First-principles data

RPBE//r2SCAN+rVV10 run on α-cristobalite SiO₂(101) surface with 4.9 single silanols/nm², etch step (*O)3Si(CH3) + HF(g) → (*O)2SiF(CH3) + *OH (HF breaking the Si-O back bond), 1.63 nm² surface cell (remark: not checked against measurements) finished: binding energy of the reactant to the surface (negative if bound) = -0.32 eV, energy change on forming the product from the separated reactants = 1.20 eV, reaction energy ΔE at the best site identified (product minus isolated reactants) = -0.05 eV
ωB97M-V//r2SCAN+rVV10 run on clean surface of amorphous InGaZnO₄, etch step *GaF2 + HF(g) → *GaF2-F + H (on 1 O) (HF splitting its H-F bond; once the site has reacted with 2 HF), 1.16 nm² surface cell (remark: not checked against measurements; one patch of a glass that a learned potential made) finished: initial-state adsorption energy E_ads (negative values indicate binding) = -0.49 eV
rev-vdW-DF2//r2SCAN+rVV10 run on fluorinated monoclinic ZrO2(-111), with 18.0 F per nm², ligand transfer F* + Hhfac → hfac* + HF, which hands hfac to a top Zr atom (originally bonded to 5 F and 3 O), 1.33 nm² cell (remark: not checked against measurements; the starting site has a lower form; the surface is metastable, as it has a lower form) finished: initial-state adsorption energy E_ads (negative values indicate binding) = -0.52 eV, reaction energy from the separated reactants to the separated products = 0.11 eV, reaction energy before product desorption, relative to the separated reactants = 0.63 eV
rev-vdW-DF2//r2SCAN+rVV10 run on 4H-SiC(0001), with one OH on each top Si atom, etch step (*C)3Si(OH) + HF(g) → (*C)2SiF(OH) + *CH (HF breaking the Si-C back bond), 0.98 nm² cell (remark: not checked against measurements; on the hexagonally stacked one of this polytype's two terraces) finished: binding energy of the reactant to the surface (negative if bound) = -0.50 eV, energy change on forming the product from the separated reactants = 1.50 eV
HSE06-D3(BJ)//r2SCAN+rVV10 run on Si(111), with one H on each top Si atom, etch step (*Si)Si(OH)3 + HF(g) → *SiH + SiF(OH)3(g) (HF breaking the last Si-Si back bond), 1.15 nm² cell (remark: not checked against measurements) finished: binding energy of the reactant to the surface (negative if bound) = -0.52 eV, reaction energy from separated reactants to separated products = -1.04 eV, energy of the adsorbed products relative to the separated reactants = -1.33 eV, desorption energy of the gas-phase product = 0.29 eV
r2SCAN+rVV10 run on monolayer MoS2, etch step ClF3(g) → ClF2 (near the surface, with no covalent bond to it) + F (on 1 S), where the ClF2 is held as an anion (ClF3 breaking its Cl-F bond), 1.40 nm² surface cell (remark: not checked against measurements) finished: initial-state adsorption energy E_ads (negative values indicate binding) = -0.37 eV, energy of the product relative to the separated reactants = -0.41 eV
r2SCAN+rVV10 run on otherwise H-covered Si(110), reaction PH3(g) → PH2* + H* (dissociative adsorption) at two bonded surface atoms (bare Ge and bare Ge), 1.25 nm² cell (remark: not checked against measurements) finished: binding energy before reaction (negative if bound) = -0.90 eV, E(product) − E(separated reactants) = -1.74 eV
r2SCAN+rVV10 run on a-Si₃N₄ surface model with 4.3 NH₂ sites and 4.3 NH sites per nm², etch step (*N)2(*NH)SiF + H2O(g) → (*N)(*NH)SiF(OH) + *NH (H2O breaking the Si-N back bond (to *N)), reacting Si: initial d(Si-F) = 1.61 Å, d(Si-N) = 1.70, 1.78, 1.82 Å, 1.82 Å bond broken, 1.16 nm² supercell (remark: not checked against measurements; one patch of a glass that a learned potential made; one site of one small amorphous model; the surface is metastable, as it has a lower form) finished: binding energy of the reactant to the surface (negative if bound) = -0.74 eV
RPBE//r2SCAN+rVV10 run on (111) face of germanium capped with chlorine atoms, reaction H2(g) + Cl* → H* + HCl(g) (exchange with a surface group; the two bonds swap partners) at a surface Ge atom, 1.25 nm² surface cell (remark: not checked against measurements) finished: binding energy before reaction (negative if bound) = 0.01 eV, reaction energy from separated reactants to separated products = 0.26 eV, reaction energy ΔE, separated reactants → adsorbed products (before desorption) = 0.29 eV, E_des of the gaseous product = -0.03 eV
rev-vdW-DF2//r2SCAN+rVV10 run on SnF₄(001), ligand transfer F* + BCl3 → Cl* + BFCl2, which hands Cl to a top Sn atom (originally bonded to 6 F), 1.65 nm² surface cell (remark: not checked against measurements) finished: initial-state adsorption energy E_ads (negative values indicate binding) = -0.21 eV, reaction energy from the separated reactants to the separated products = -0.88 eV, reaction energy before product desorption, relative to the separated reactants = -1.11 eV, desorption energy (E_des) of the gas-phase product = 0.23 eV
ωB97M-V//r2SCAN+rVV10 run on α-AlF₃(011̄2) with a single AlF₃ ad-unit, ligand transfer F* + HCl → Cl* + HF, which hands Cl to the added Al atom (originally bonded to 5 F), 1.92 nm² surface cell (remark: not checked against measurements) finished: initial-state adsorption energy E_ads (negative values indicate binding) = -0.91 eV, reaction energy from the separated reactants to the separated products = 0.29 eV, reaction energy before product desorption, relative to the separated reactants = 0.07 eV, desorption energy (E_des) of the gas-phase product = 0.22 eV
r2SCAN+rVV10 run on bare bixbyite In₂O₃(111) surface, ligand transfer O* + NbCl5 → O-NbCl4* + Cl*, which hands Cl to a top In atom (originally bonded to 5 O), 1.78 nm² surface cell (remark: not checked against measurements) finished: initial-state adsorption energy E_ads (negative values indicate binding) = -2.88 eV
r2SCAN+rVV10 run on NH₂- and H-covered AlN(101̄0), each outermost Al bearing one NH₂ and each outermost N one H, reaction N-AlMe(OiPr)* + H → N-AlMe* + iPrOH (ligand's removal by a hydrogen atom; following N-H* + AlMe2(OiPr) → N-AlMe(OiPr)* + CH4; the grafted Al is bonded to one N and one NH2 of the surface), 0.93 nm² surface cell (remark: not checked against measurements) finished: binding energy before reaction (negative if bound) = -0.29 eV, reaction energy from separated reactants to separated products = 0.69 eV, reaction energy ΔE, separated reactants → adsorbed products (before desorption) = 0.33 eV, E_des of the gaseous product = 0.35 eV